Computed values

a bilayer with HfSe<sub>2</sub> on top of ZrS<sub>2</sub> was studied in r²SCAN+rVV10 with HSE06 band edges, where its conduction band offset (HfSe<sub>2</sub> relative to ZrS<sub>2</sub>) equals 0.247 eV.
Within HSE06+SOC, the junction between InAlAs (68.75% In) and InGaAs (50% In) (substrate: InP(001)) is found to have a conduction band offset (In<sub>0.5</sub>Ga<sub>0.5</sub>As relative to In<sub>0.6875</sub>Al<sub>0.3125</sub>As) of -0.248 eV, a valence band offset (In<sub>0.6875</sub>Al<sub>0.3125</sub>As relative to In<sub>0.5</sub>Ga<sub>0.5</sub>As) of -0.103 eV, a calculated E<sub>g</sub>(In<sub>0.6875</sub>Al<sub>0.3125</sub>As) of 1.003 eV and a calculated E<sub>g</sub>(In<sub>0.5</sub>Ga<sub>0.5</sub>As) of 0.652 eV.
Within r²SCAN+rVV10 with HSE06 band edges, PtS (101) grown on NaHF<sub>2</sub> (01-12) is found to have a valence band offset (PtS relative to NaHF<sub>2</sub>) of 5.11 eV and a conduction band offset (PtS relative to NaHF<sub>2</sub>) of -2.74 eV.
Within r²SCAN with hybrid band edges, the a-Sc<sub>0.7</sub>Si<sub>0.3</sub>O<sub>1.65</sub>–InGaAs<sub>2</sub> interface (remark: a learned potential made the glass; this method failed its lab check) is found to have a conduction band offset (Sc<sub>0.7</sub>Si<sub>0.3</sub>O<sub>1.65</sub> relative to InGaAs<sub>2</sub>) of 3.432 eV and a valence band offset (InGaAs<sub>2</sub> relative to Sc<sub>0.7</sub>Si<sub>0.3</sub>O<sub>1.65</sub>) of 2.887 eV.
Within a dielectric-dependent hybrid+SOC, the junction between YScO<sub>3</sub> and KTa<sub>0.75</sub>Sb<sub>0.25</sub>O<sub>3</sub> (substrate: LaAl<sub>0.5</sub>Sc<sub>0.5</sub>O<sub>3</sub>(001)) is found to have a valence band offset (YScO<sub>3</sub> relative to KTa<sub>0.75</sub>Sb<sub>0.25</sub>O<sub>3</sub>) of 0.455 eV, a calculated E<sub>g</sub>(YScO<sub>3</sub>) of 6.778 eV and a calculated E<sub>g</sub>(KTa<sub>0.75</sub>Sb<sub>0.25</sub>O<sub>3</sub>) of 4.253 eV.
Within DFT (r2SCAN), the In<sub>0.25</sub>Ga<sub>0.75</sub>N/GaN(0001) heterojunction with an interfacial Se_N defect (2.85×10¹⁴ cm⁻²) is found to have an energy of segregation to the interface from within GaN of -0.50 eV, an energy of segregation to the interface from within In<sub>0.25</sub>Ga<sub>0.75</sub>N of -0.15 eV and a partition energy in In<sub>0.25</sub>Ga<sub>0.75</sub>N relative to GaN of -0.35 eV.
Within r²SCAN+rVV10, P6/mmm BaAg5(11-21) on Fd-3m La2Hf2O7(110) is found to have a minimum distance across the interface d<sub>min</sub> of 2.42 Å and an interface dipole of 0.71 eV.
MgI<sub>2</sub> (0001) covered by Ge<sub>2</sub>Sb<sub>2</sub>Te<sub>5</sub> (0001) was studied in r²SCAN+rVV10, where its work of separation equals 0.24 J m⁻², its minimum distance across the interface d<sub>min</sub> equals 4.18 Å and its interface dipole equals 0.16 eV.